First-principles data

Compound & Space group & Method & Magnetic moment [μ_B/atom] \\
\hline
O6 Sc1 V3 & R3 & DFT-LDA & 0.35 \\